DFT results

| crystal | space group | functional | result |
|---|---|---|---|
| ZrBr2Cl6 | C2/c | r2SCAN+rVV10 | shortest Zr–Cl bond length 2.33 Å; shortest Br–Cl bond length 2.36 Å |
| Cs2NaNdI6 | Fm-3m | r2SCAN+rVV10 | shortest Na–I bond length 3.06 Å; shortest Nd–I bond length 3.08 Å; shortest Cs–I bond length 4.34 Å |
| MoO6PaSc | P-31c | r2SCAN meta-GGA | shortest Mo–O bond length 2.03 Å; shortest Sc–O bond length 2.16 Å; shortest Pa–O bond length 2.19 Å |
| GaO3Sb | Pcca | r2SCAN meta-GGA | shortest Ga–O bond length 1.83 Å; shortest Sb–O bond length 2.04 Å |
| AgC2Cs2O6 | C2/m | r2SCAN meta-GGA | shortest C–O bond length 1.25 Å; shortest Ag–O bond length 2.16 Å; shortest Cs–O bond length 3.00 Å |
| TlPdCl3 | Pm-3m | r2SCAN meta-GGA | shortest Pd–Cl bond length 2.47 Å; shortest Tl–Cl bond length 3.49 Å |
| Ni2PtRh | P4/mmm | r2SCAN meta-GGA | shortest Ni–Rh bond length 2.58 Å; shortest Ni–Pt bond length 2.63 Å |
| BaRh4Sb12 | Im-3 | r2SCAN+rVV10 | shortest Rh–Sb bond length 2.65 Å; shortest Ba–Sb bond length 3.55 Å |
| NbSi | Cmcm | r2SCAN meta-GGA | dNN(Si–Si) 2.39 Å; shortest Nb–Si bond length 2.62 Å |
| GeMn3O6 | R3 | r2SCAN+U | shortest Ge–O bond length 1.88 Å; shortest Mn–O bond length 1.90 Å |
| BaCuSn | C2/m | r2SCAN meta-GGA | shortest Cu–Sn bond length 2.57 Å; shortest Ba–Cu bond length 3.23 Å |
| YScO2 | R-3m | r2SCAN meta-GGA | shortest Sc–O bond length 2.01 Å; shortest Y–O bond length 2.30 Å |
| CaIrO6Rh | P-31c | r2SCAN meta-GGA | shortest Ir–O bond length 1.94 Å; shortest Rh–O bond length 1.97 Å; shortest Ca–O bond length 2.37 Å |
| B2BaO10U2 | C2/m | r2SCAN meta-GGA | shortest B–O bond length 1.34 Å; shortest U–O bond length 1.82 Å; shortest Ba–O bond length 2.58 Å |
| CmTe2O5Br | I4/mmm | r2SCAN+rVV10 | shortest Te–O bond length 1.92 Å; nearest-neighbour distance d(Cm–O) 2.57 Å; shortest Te–Br bond length 3.33 Å |
| Hf2MnO9Sr3 | P-3m1 | r2SCAN+U | shortest Mn–O bond length 1.90 Å; shortest Hf–O bond length 2.04 Å; shortest Sr–O bond length 2.80 Å |
| CaLaNi2Ga4 | Amm2 | r2SCAN meta-GGA | shortest Ni–Ga bond length 2.45 Å; shortest Ca–Ni bond length 2.95 Å; shortest La–Ni bond length 2.97 Å |
| AlBa2SnTe5 | Cmc2_1 | r2SCAN+rVV10 | shortest Al–Te bond length 2.58 Å; shortest Sn–Te bond length 2.87 Å; shortest Ba–Te bond length 3.45 Å |
| Gd2O5PdRa | P4/mbm | r2SCAN meta-GGA | shortest Pd–O bond length 2.01 Å; shortest Gd–O bond length 2.27 Å; shortest Ra–O bond length 2.96 Å |
| CdCl8Tl6 | Fm-3m | r2SCAN+rVV10 | shortest Cd–Cl bond length 2.66 Å; shortest Tl–Cl bond length 3.15 Å |
| Cs3Er2Se6Tb | C2/m | r2SCAN+rVV10 | shortest Er–Se bond length 2.86 Å; shortest Tb–Se bond length 2.89 Å; shortest Cs–Se bond length 3.54 Å |
| Al2IrSr2 | R-3m | r2SCAN meta-GGA | shortest Ir–Al bond length 2.53 Å; shortest Sr–Al bond length 3.29 Å |
| FeGd4O4Se4 | C2/m | r2SCAN meta-GGA | shortest Fe–O bond length 1.93 Å; shortest Gd–O bond length 2.23 Å; shortest Fe–Se bond length 2.65 Å; shortest Gd–Se bond length 3.03 Å |
| Bi2Ca6Pt | P-62m | r2SCAN+rVV10 | shortest Ca–Pt bond length 3.02 Å; shortest Ca–Bi bond length 3.23 Å |